HSE06 ΔSCF on r2SCAN+rVV10 geometries gives a Cl atom (bonded to Hf of the surface) of the adsorbed product of the step HfCl4 → HfCl3* + Cl* on clean monoclinic HfO2(-111) surface (coverage 0.76 per nm²) (remark: not checked against measurements; the product may have lower forms) a core-level Cl 2p3/2 binding-energy shift (relative to Cl bonded to Hf in gaseous HfCl4) of -3.58 eV.